| compound | space group | method | result |
|---|---|---|---|
| monoclinic La2GaGe3 | C2 | PBEsol | average DOS within approximately ±0.4 eV of the Fermi level 0.445 states/eV per atom; highest Γ-point phonon frequency of the simulation cell 251.9 cm-1 |
| Y2CoNiSe6 | R-3 | AM05 | average DOS within approximately ±0.4 eV of the Fermi level 0.554 states/eV per atom |